Compound  Symmetry  System  Method  Remark  Result
cubic Al2Y6C(111)  Fm-3m  slab thickness = 16.6 Å  r2SCAN meta-GGA  -  average distance from each atom to its closest neighbor 2.609 Å; film thickness measured between the outermost atomic centers 14.15 Å; minimum atomic pair distance r_min 2.366 Å
orthorhombic SnSi4C2Ge3(100)  Imm2  slab thickness = 5.2 Å  r2SCAN meta-GGA  -  average distance from each atom to its closest neighbor 2.049 Å; film thickness measured between the outermost atomic centers 4.566 Å; minimum atomic pair distance r_min 1.793 Å
Hf2TaSe3Te3  Cm  sheet, 1 layer  r²SCAN+D3(BJ)  -  average distance from each atom to its closest neighbor 2.695 Å; distance between the outermost atomic planes 3.667 Å; a-axis lattice constant 3.770 Å; cell parameter along the b axis 19.59 Å
monoclinic Ga3In3Se4Te2  Cm  two-dimensional crystal, 1-layer  r²SCAN+D3(BJ)  -  average distance from each atom to its closest neighbor 2.562 Å; distance between the outermost atomic planes 5.609 Å; a-axis lattice constant 3.982 Å; cell parameter along the b axis 20.67 Å
monoclinic ScYTe3(010)  P2_1/m  slab thickness = 4.2 Å  HSE06 hybrid DFT  -  average distance from each atom to its closest neighbor 2.826 Å; film thickness measured between the outermost atomic centers 3.342 Å; minimum atomic pair distance r_min 2.804 Å
tetragonal Sn2InAg(110)  P4/mmm  slab thickness = 4.7 Å  r2SCAN meta-GGA  -  average distance from each atom to its closest neighbor 3.026 Å; film thickness measured between the outermost atomic centers 2.370 Å; minimum atomic pair distance r_min 2.926 Å
monoclinic Al4PAsSb2(010)  Cm  slab thickness = 6.2 Å  HSE06 hybrid DFT  -  average distance from each atom to its closest neighbor 2.448 Å; film thickness measured between the outermost atomic centers 4.856 Å; minimum atomic pair distance r_min 2.322 Å
orthorhombic AuPd5(010)  Cmmm  slab thickness = 11.7 Å  r2SCAN meta-GGA  -  average distance from each atom to its closest neighbor 2.768 Å; film thickness measured between the outermost atomic centers 9.844 Å; minimum atomic pair distance r_min 2.756 Å
Ba2LaRh  P4/nmm  (100) surface, 8.2 Å film  r2SCAN meta-GGA  -  average distance from each atom to its closest neighbor 3.088 Å; film thickness measured between the outermost atomic centers 6.957 Å; minimum atomic pair distance r_min 2.652 Å
AgSnMnTe3  -  (001) film, about 9 Å thick (on the ordered crystal's own axes), with S for the outermost Te  GGA-PBEsol  -  average distance from each atom to its closest neighbor 2.678 Å; distance between the outermost atomic planes 7.088 Å; nearest-neighbour separation between a substitutional atom and the host film 2.497 Å
trigonal MnSeTe  P3m1  two-dimensional crystal, 1-layer  rVV10  -  average distance from each atom to its closest neighbor 2.569 Å; distance between the outermost atomic planes 3.029 Å; a-axis lattice constant 3.657 Å
tetragonal Ni8P(110)  I4/mmm  slab thickness = 10.3 Å  GGA-PBEsol  -  average distance from each atom to its closest neighbor 2.362 Å; film thickness measured between the outermost atomic centers 8.393 Å; minimum atomic pair distance r_min 2.314 Å
orthorhombic ordered Mg0.5Cd0.5Te(110)  Pmc2_1  slab thickness = 15.8 Å  HSE06 hybrid DFT  -  average distance from each atom to its closest neighbor 2.770 Å; film thickness measured between the outermost atomic centers 13.79 Å; minimum atomic pair distance r_min 2.673 Å
hexagonal CmCl3(0001)  P6_3/m  slab thickness = 6.2 Å  GGA-PBEsol  -  average distance from each atom to its closest neighbor 2.704 Å; film thickness measured between the outermost atomic centers 4.494 Å; minimum atomic pair distance r_min 2.654 Å
monoclinic AuMnO3(100)  P2_1/m  slab thickness = 13.3 Å  r2SCAN meta-GGA  not the ground state  average distance from each atom to its closest neighbor 1.886 Å; film thickness measured between the outermost atomic centers 11.74 Å; minimum atomic pair distance r_min 1.670 Å
trigonal Mo3W2Ta4(10-10)  P-3m1  slab thickness = 11.7 Å  r2SCAN meta-GGA  -  average distance from each atom to its closest neighbor 2.660 Å; film thickness measured between the outermost atomic centers 10.20 Å; minimum atomic pair distance r_min 2.492 Å
LaSnSbO6  P312  (11-20) surface, 10.7 Å film  r2SCAN meta-GGA  -  average distance from each atom to its closest neighbor 2.015 Å; film thickness measured between the outermost atomic centers 9.803 Å; minimum atomic pair distance r_min 1.891 Å
tetragonal NiIr3(110)  P4/mmm  slab thickness = 7.6 Å  r2SCAN meta-GGA  -  average distance from each atom to its closest neighbor 2.544 Å; film thickness measured between the outermost atomic centers 5.601 Å; minimum atomic pair distance r_min 2.517 Å
cubic MoVNb2(110)  Fm-3m  slab thickness = 8.9 Å  r2SCAN meta-GGA  -  average distance from each atom to its closest neighbor 2.664 Å; film thickness measured between the outermost atomic centers 6.639 Å; minimum atomic pair distance r_min 2.648 Å
antiperovskite Sr3GeO(100)  Pnma  slab thickness = 7.1 Å  HSE06 hybrid DFT  -  average distance from each atom to its closest neighbor 2.596 Å; film thickness measured between the outermost atomic centers 6.099 Å; minimum atomic pair distance r_min 2.392 Å
cubic ReNaF6(001)  Fm-3m  slab thickness = 4.2 Å  r2SCAN meta-GGA  -  average distance from each atom to its closest neighbor 1.932 Å; film thickness measured between the outermost atomic centers 3.711 Å; minimum atomic pair distance r_min 1.856 Å
trigonal Au2Ca2PSb(11-20)  P3m1  slab thickness = 4.4 Å  GGA-PBEsol  -  average distance from each atom to its closest neighbor 2.645 Å; film thickness measured between the outermost atomic centers 3.802 Å; minimum atomic pair distance r_min 2.477 Å
orthorhombic AlAg(001)  Pmmn  slab thickness = 4.7 Å  r2SCAN meta-GGA  -  average distance from each atom to its closest neighbor 2.636 Å; film thickness measured between the outermost atomic centers 3.466 Å; minimum atomic pair distance r_min 2.636 Å
orthorhombic NbHf2TiO8(010)  Cmmm  slab thickness = 10.2 Å  r2SCAN meta-GGA  -  average distance from each atom to its closest neighbor 1.981 Å; film thickness measured between the outermost atomic centers 9.196 Å; minimum atomic pair distance r_min 1.888 Å